{"formula": "MgSO4", "sg": "Cmcm", "case": "at 600 K", "xc": "r²SCAN", "lattice thermal conductivity (a) [W/(m K)]": 6.0, "lattice thermal conductivity (b) [W/(m K)]": 3.9, "lattice thermal conductivity (c) [W/(m K)]": 3.5}
{"formula": "Na4BaCl6", "sg": "Cmcm, no. 63", "case": "for T = 300 K", "xc": "r2SCAN+rVV10", "lattice thermal conductivity [W/(m K)]": 1.2, "isotopically pure lattice thermal conductivity [W/(m K)]": 1.2, "lattice thermal conductivity in 100 nm grains [W/(m K)]": 1.1, "lattice thermal diffusivity [mm²/s]": 0.73, "isochoric heat capacity [MJ/(m³ K)]": 1.65, "heat capacity weighted anharmonic linewidth percent of frequency": 4.6}
{"formula": "ZrO2", "sg": "P42/nmc", "case": "at 300 K", "xc": "r²SCAN", "lattice thermal conductivity (a) [W/(m K)]": 6.1, "lattice thermal conductivity (b) [W/(m K)]": 6.1, "lattice thermal conductivity (c) [W/(m K)]": 4.4, "experiment": "thermal conductivity = 3 W/(m K) (tetragonal (Y-TZP), ceramic, yttria-stabilised), thermal conductivity = 2.3 W/(m K) (TZP ceramic)"}
{"formula": "HoSeF", "sg": "Pnma, no. 62", "case": "for T = 600 K", "xc": "r²SCAN", "lattice thermal conductivity (a) [W/(m K)]": 1.5, "lattice thermal conductivity (b) [W/(m K)]": 3.0, "lattice thermal conductivity (c) [W/(m K)]": 1.7}
{"formula": "Sr2ZnBiP", "sg": "P21/m, no. 11", "case": "for T = 600 K", "xc": "r2SCAN+rVV10", "lattice thermal conductivity [W/(m K)]": 0.91, "isotopically pure lattice thermal conductivity [W/(m K)]": 0.91, "lattice thermal conductivity in 100 nm grains [W/(m K)]": 0.72, "lattice thermal diffusivity [mm²/s]": 0.68, "isochoric heat capacity [MJ/(m³ K)]": 1.34, "heat capacity weighted anharmonic linewidth percent of frequency": 3.9}
{"formula": "MgS", "sg": "R3m, no. 160", "case": "for T = 600 K", "xc": "r²SCAN", "lattice thermal conductivity [W/(m K)]": 13, "isotopically pure lattice thermal conductivity [W/(m K)]": 13, "lattice thermal conductivity in 100 nm grains [W/(m K)]": 9.0, "lattice thermal diffusivity [mm²/s]": 7.4, "isochoric heat capacity [MJ/(m³ K)]": 1.76, "heat capacity weighted anharmonic linewidth percent of frequency": 1.9}
{"formula": "Ba2MgAs2", "sg": "Cmc21, no. 36", "case": "for T = 300 K", "xc": "r2SCAN+rVV10", "lattice thermal conductivity [W/(m K)]": 2.1, "isotopically pure lattice thermal conductivity [W/(m K)]": 2.1, "lattice thermal conductivity in 100 nm grains [W/(m K)]": 1.4, "lattice thermal diffusivity [mm²/s]": 1.7, "isochoric heat capacity [MJ/(m³ K)]": 1.24, "heat capacity weighted anharmonic linewidth percent of frequency": 1.7}
{"formula": "alpha-VTeO4", "case": "for T = 300 K", "xc": "r2SCAN+U+rVV10", "lattice thermal conductivity (a) [W/(m K)]": 3.5, "lattice thermal conductivity (b) [W/(m K)]": 4.0, "lattice thermal conductivity (c) [W/(m K)]": 9.2}
{"formula": "DyMoB4", "sg": "Pbam", "case": "at 600 K", "xc": "r²SCAN", "lattice thermal conductivity [W/(m K)]": 13, "isotopically pure lattice thermal conductivity [W/(m K)]": 14, "lattice thermal conductivity in 100 nm grains [W/(m K)]": 6.6, "lattice thermal diffusivity [mm²/s]": 3.7, "isochoric heat capacity [MJ/(m³ K)]": 3.47, "heat capacity weighted anharmonic linewidth percent of frequency": 1.0}
{"formula": "Ga2TeS4", "sg": "I4/m", "case": "at 300 K", "xc": "r2SCAN+rVV10", "lattice thermal conductivity (a) [W/(m K)]": 5.6, "lattice thermal conductivity (b) [W/(m K)]": 5.6, "lattice thermal conductivity (c) [W/(m K)]": 8.2}
{"formula": "LaY3Se6", "sg": "P21/m, no. 11", "case": "for T = 600 K", "xc": "r2SCAN+rVV10", "lattice thermal conductivity (a) [W/(m K)]": 1.1, "lattice thermal conductivity (b) [W/(m K)]": 1.8, "lattice thermal conductivity (c) [W/(m K)]": 1.3}
{"formula": "Sr3MgSi2O8", "sg": "C2/c", "case": "at 600 K", "xc": "r²SCAN", "lattice thermal conductivity (a) [W/(m K)]": 1.5, "lattice thermal conductivity (b) [W/(m K)]": 1.3, "lattice thermal conductivity (c) [W/(m K)]": 1.4}